DFT results

We ran DFT-r2SCAN on the orthorhombic ordered Ga0.2Al0.8P (100) surface (space group No. 44) (top layer GaAl4P5, then GaAl4P5, from the bulk band edges) and found that its electron affinity is 3.96 eV.
We ran DFT-r2SCAN on the neutral In vacancy in tetragonal Tm-Pd-In compound Tm2Pd2In (space group No. 127) (In-rich conditions) (remark: ends as Pd on In's site beside a vacancy of Pd) and found that its unrelaxed defect formation energy is 2.42 eV and its ΔM_tot (excluding 4f moments) is 0.0 Bohr magnetons.
When the neutral Se vacancy in monoclinic Cs2SSe2Sn (space group No. 12) (Wyckoff 4i, x = 0.39, y = 0, z = 0.59, selenium-rich growth) is calculated with r2SCAN+rVV10, the E_form is 1.27 eV.
When the (001) surface of In2AsP (space group I-42d) (ending in half a plane of In over AsP, from the bulk band edges) is calculated with r2SCAN+rVV10, the IP is 4.85 eV.